rev-vdW-DF2 on r2SCAN+rVV10 geometries run on As₂Se₃ glass, one NH3 molecule, one amorphous cell, at the diffusion path's bottleneck, nearest atom 2.09 Å from its center in the gas-free matrix, minimum penetrant–matrix distance N–As 2.48 Å (remark: not checked against measurements; a learned potential made the glass; a lower path may be missing; counted from a lower form of the glass) finished: energy barrier for diffusion along the easiest path through the glass (highest point minus lowest-energy site) = 0.62 eV